Computed values

When W3SeS4Te (Cm, no. 8) is calculated with r2SCAN+D3(BJ), the formation enthalpy is -0.76 eV atom⁻¹. When Nb2WGe2 (P4/mbm, no. 127) is calculated with revTPSS (remark: doubtful: it includes the strain energy of another functional's geometry), the formation enthalpy is -0.31 eV atom⁻¹. When hafnium(III) nitride (P6_3/mmc, no. 194) is calculated with MACE-MPA-0 (machine-learned potential), the formation enthalpy is -1.78 eV atom⁻¹. As measured, HfN (Fm-3m) has a formation enthalpy of -368.84 kJ/mol (298 K). We ran PET-OMat-S (machine-learned potential) on Al3In5P8 (C2/m) and found that its formation enthalpy is -0.04 eV atom⁻¹. When Cd4HgS3Te2 (Cm, no. 8) is calculated with SCAN+rVV10 (remark: doubtful: it includes the strain energy of another functional's geometry), the formation enthalpy is -0.54 eV atom⁻¹. When Rh3Co2Ru2Ti (Pmm2, no. 25) is calculated with MS0 (remark: doubtful: it includes the strain energy of another functional's geometry), the formation enthalpy is -0.14 eV atom⁻¹. When Rh4Pd (Immm) is calculated with GGA-PBEsol, the formation enthalpy is 0.05 eV atom⁻¹. We ran r2SCAN+D3(BJ) on Pt5PdGe2Si (Amm2, no. 38) (remark: doubtful: it includes the strain energy of another functional's geometry) and found that its formation enthalpy is -0.53 eV atom⁻¹. When Zn3CdAs4O14 (P1, no. 1) is calculated with r²SCAN, the formation enthalpy is -1.48 eV atom⁻¹. When Fe3Co6Ni2Pd4 (Cm, no. 8) is calculated with GGA-PBEsol, the formation enthalpy is 0.09 eV atom⁻¹. When Ba3CaTeSe3 (Amm2, no. 38) is calculated with GGA-PBEsol, the formation enthalpy is -1.94 eV atom⁻¹. We ran r²SCAN on CaFeO2Br (C2/m, no. 12) and found that its formation enthalpy is -2.23 eV atom⁻¹. We ran r²SCAN on BaNi2Si (Pmmn, no. 59) and found that its formation enthalpy is -0.47 eV atom⁻¹. When BeZnGe2As4 (I-42m) is calculated with r²SCAN, the formation enthalpy is -0.23 eV atom⁻¹. We ran GGA-PBEsol on Ba6O5F (C2/m, no. 12) and found that its formation enthalpy is -2.65 eV atom⁻¹. We ran r²SCAN on In3GaAl6As6Sb4 (C2, no. 5) and found that its formation enthalpy is -0.37 eV atom⁻¹.